Task: estimate the r²SCAN result for Y2Ru3Si (P63/mmc).
Answer: ⟨q<sub>Bader</sub>⟩(Y) 1.56 e, ⟨q<sub>Bader</sub>⟩(Ru) -0.96 e and ⟨q<sub>Bader</sub>⟩(Si) -0.25 e

Q: What does r²SCAN give for hexagonal In<sub>3</sub>RhMg<sub>2</sub> (P6<sub>3</sub>/mmc, #194)?
A: The electric field gradient (EFG) V<sub>zz</sub> at magnesium nuclei is -0.02 ×10²¹ V/m², the electric field gradient (EFG) V<sub>zz</sub> at indium nuclei is -10.8 ×10²¹ V/m², the EFG asymmetry parameter η at the In site is 0.86, the abs(C<sub>Q</sub>) for In is 202 MHz and the position of the highest-frequency peak in the indium NQR spectrum is 31.5 MHz.

Q: What does r²SCAN give for rhombohedral perovskite GaLaO<sub>3</sub>?
A: The splitting of the top two valence bands is 0.16 eV.

Q: What does r²SCAN+rVV10 give for rhombohedral MgLi<sub>2</sub>GeBr<sub>6</sub> (R3, #146)?
A: The ΔH<sub>f</sub> is -1.3 eV per atom.

Task: estimate the r²SCAN+rVV10 shifted to the HSE06 gap result for monoclinic AlBa<sub>2</sub>SiP (P2<sub>1</sub>/m, #11).
Answer: calculated absorption edge offset above E<sub>g</sub> 0.26 eV, optical absorption edge at 10 μm⁻¹ (direct transitions only) 1.09 eV, α<sub>direct</sub> at λ = 589 nm 25 per μm and ideal PCE at 0.5 μm absorber thickness (direct transitions only) 17.5 %

Q: What does r²SCAN give for hexagonal PdSc<sub>2</sub>Si<sub>3</sub> (P6/mmm, #191)?
A: The real part of the dielectric function at 633 nm is 3.5 and the imaginary part of the dielectric constant at a wavelength of 633 nm is 23.

Task: estimate the HSE result for tetragonal LuAgRb<sub>2</sub>F<sub>6</sub> (I4/m, #87).
Answer: calculated smallest direct gap 5.19 eV and calculated SOC-corrected band gap 4.86 eV

Q: What does r²SCAN+rVV10 give for monoclinic Sc<sub>2</sub>HI<sub>3</sub> (C2/m, #12)?
A: The ⟨q<sub>Bader</sub>⟩(Sc) is 1.48 e, the ⟨q<sub>Bader</sub>⟩(H) is -0.91 e and the ⟨q<sub>Bader</sub>⟩(I) is -0.68 e.

Task: estimate the r²SCAN result for Y2Zn3Sn (Pmm2).
Answer: interband ε<sub>2</sub> at 0.5 eV 47, interband ε<sub>2</sub> at 0.75 eV 25, interband ε<sub>2</sub> at 1 eV 20, interband ε<sub>2</sub> at 1.25 eV 20, interband ε<sub>2</sub> at 1.5 eV 20 and interband ε<sub>2</sub> at 2 eV 13

Task: estimate the r²SCAN+rVV10 result for monoclinic YSrLiSe<sub>3</sub> (C2/m, #12).
Answer: electron effective mass 0.41 m_0

Q: What does r²SCAN give for tetragonal ZnZr<sub>4</sub>Mg (P4/mmm, #123)?
A: The interband ε<sub>2</sub> at 3 eV is 15 and the interband ε<sub>2</sub> at 5 eV is 6.4.

Task: estimate the r²SCAN result for tetragonal RhMoW (I4mm, #107).
Answer: electric field gradient (EFG) V<sub>zz</sub> at rhodium nuclei -1.86 ×10²¹ V/m² and EFG asymmetry parameter η at the Rh site 0.00

Q: What does r²SCAN give for monoclinic Ga<sub>2</sub>Zn<sub>3</sub>Y (C2/m, #12)?
A: The partial DOS of Y 4d states at E<sub>F</sub> per eV and Y atom is 0.47, the partial DOS of Zn 3d states at E<sub>F</sub> per eV and Zn atom is 0.007, the partial DOS of Ga 4s states at E<sub>F</sub> per eV and Ga atom is 0.012 and the partial DOS of Ga 4p states at E<sub>F</sub> per eV and Ga atom is 0.21.

Task: estimate the HSE result for CuGaTeS (Cc).
Answer: calculated smallest direct gap 1.63 eV, calculated SOC-corrected band gap 1.55 eV and calculated smallest direct gap including spin–orbit coupling (SOC) 1.55 eV

Q: What does r²SCAN give for orthorhombic AlZn<sub>5</sub>Ag<sub>2</sub> (Pbam, #55)?
A: The ΔH<sub>f</sub> is 0.0 eV per atom.

Q: What does r²SCAN shifted to the HSE06 gap give for monoclinic Tl<sub>4</sub>UO<sub>11</sub>C<sub>3</sub> (C2/c, #15)?
A: The optical absorption edge at 1 μm⁻¹ (direct transitions only) is 3.83 eV, the calculated absorption edge offset above E<sub>g</sub> is 0.36 eV, the optical absorption edge at 10 μm⁻¹ (direct transitions only) is 4.77 eV, the α<sub>direct</sub> at λ = 589 nm is 0.00 per μm and the ideal PCE at 0.5 μm absorber thickness (direct transitions only) is 0.5 %.

Q: What does r²SCAN give for Y3Co2In3 (Amm2)?
A: The electric field gradient (EFG) V<sub>zz</sub> at cobalt nuclei is -3.03 ×10²¹ V/m², the EFG asymmetry parameter η at the Co site is 0.97, the abs(C<sub>Q</sub>) for Co is 30.8 MHz and the position of the highest-frequency peak in the cobalt NQR spectrum is 5.94 MHz.

Q: What does r²SCAN+rVV10 give for monoclinic Cd<sub>2</sub>MgTe<sub>3</sub> (Cc, #9)?
A: The electron density-of-states effective mass is 0.14 m_0, the effective conduction band density of states (300 K) is 1.3e+18 cm⁻³, the CB1–CB2 separation is 0.73 eV, the effective mass (holes) is 0.70 m_0, the density of states effective mass of holes is 1.9 m_0 and the effective valence band density of states (300 K) is 6.6e+19 cm⁻³.

Q: What does r²SCAN give for Co6GaB2 (Immm)?
A: The calculated energy band gap is 0.0 eV.

Task: estimate the r²SCAN+U+rVV10 result for monoclinic FeGeF<sub>4</sub> (C2/c, #15).
Answer: ΔH<sub>f</sub> -2.3 eV per atom

Q: What does r²SCAN give for cubic Ir<sub>3</sub>Nb (Pm-3m, #221)?
A: The DOS at E<sub>F</sub> is 0.31 per eV per atom.

Task: estimate the r²SCAN+rVV10 result for orthorhombic C<sub>7</sub>H<sub>8</sub>IN (P2<sub>1</sub>2<sub>1</sub>2<sub>1</sub>, #19).
Answer: nearest-neighbour H–N distance 1.01 Å, nearest-neighbour C–H distance 1.08 Å, distance between nearest carbon atoms 1.39 Å, nearest-neighbour C–N distance 1.39 Å and nearest-neighbour C–I distance 2.11 Å

Task: estimate the r²SCAN+rVV10 result for monoclinic Cd<sub>2</sub>AgKCl<sub>6</sub> (C2/c, #15).
Answer: calculated smallest direct gap 2.61 eV

Task: estimate the r²SCAN+rVV10 result for La6As3P2Se (C2/m).
Answer: partial DOS of La 5d states at E<sub>F</sub> per eV and La atom 0.30, partial DOS of La 4f states at E<sub>F</sub> per eV and La atom 0.036, partial DOS of As 4s states at E<sub>F</sub> per eV and As atom 0.001, partial DOS of As 4p states at E<sub>F</sub> per eV and As atom 0.054, partial DOS of P 3p states at E<sub>F</sub> per eV and P atom 0.051 and partial DOS of Se 4p states at E<sub>F</sub> per eV and Se atom 0.033